First-principles data

Formula & Symmetry & Functional & Result \\
\hline
AgNpO2(SeO3) & P-1 & r2SCAN & first-neighbor distance r(Se–O) 1.68 angstrom; first-neighbor distance r(Np–O) 1.85 angstrom; first-neighbor distance r(Ag–O) 2.32 angstrom \\
Sr$_2$OsO$_5$ & Pnma, no. 62 & r2SCAN & first-neighbor distance r(Os–O) 1.84 angstrom; first-neighbor distance r(Sr–O) 2.45 angstrom \\
Pu3TeCl7 & P3m1 & r2SCAN+rVV10 & first-neighbor distance r(Pu–Cl) 2.72 angstrom; first-neighbor distance r(Pu–Te) 3.04 angstrom \\
HfCu$_4$In & F$\bar{4}$3m, no. 216 & r2SCAN & first-neighbor distance r(Cu–Cu) 2.47 angstrom; first-neighbor distance r(Cu–In) 2.91 angstrom; first-neighbor distance r(Hf–Cu) 2.91 angstrom \\